First-principles data

According to one-shot HSE06 on r2SCAN+rVV10 orbitals and geometries, a vacuum-separated HfO2 (112) slab containing 8 cation planes and constructed from the tetragonal structure (space group P42/nmc) (indexed on a 3.6 × 3.6 × 5.2 Å cell, with 1 × (O replaced by NH) on each face per 36 Å² cell) (remark: not checked against measurements; it may have no barrier to the lower form; sensitive to the arrangement of H; only metastable; the k-mesh can miss a band edge) has an electron affinity χ (two-surface average) of 1.18 eV and a computed VBM–CBM gap (counting any surface states) of 5.4 eV.
At the one-shot HSE06 on r2SCAN+rVV10 orbitals and geometries level, an m-Hf0.5Zr0.5O2 (010) slab in vacuum (P21/c, 5 cation layers) (Hf and Zr in alternate planes, bare) (remark: not checked against measurements; the k-mesh can miss a band edge) shows an E_vac − E_CBM(bulk) averaged over both faces of 3.42 eV.